First-principles data

| compound | space group | functional | Sn–neighbour distance averaged over the 12 closest atoms [Å] |
|---|---|---|---|
| CdIn$_4$Sn$_4$ | #8 | PBEsol | 3.305 |
| Zr4Zn6Al3Sn3 | Fmmm | r2SCAN | 2.949 |
| Pd$_2$Au$_8$InSn | #2 | r2SCAN | 2.939 |